Computed values

[HSE06] tetragonal Hg6Cs2S7 (space group P4_2nm), after r2SCAN+rVV10 structural relaxation: calculated band gap = 1.5 eV; vs measured: band gap = 1.64 eV (direct)
[r²SCAN] Th3P4-type Zr3N4: formation energy per atom = -1.7 eV per atom
[r2SCAN-L] zinc-blende AlAs (space group F-43m): a = 5.680 Å; vs measured: a = 5.661 Å (zincblende, 298 K)
[r²SCAN] rock-salt RbF: formation energy per atom = -2.9 eV per atom; vs measured: formation enthalpy = -132.8 kcal/mol (298 K)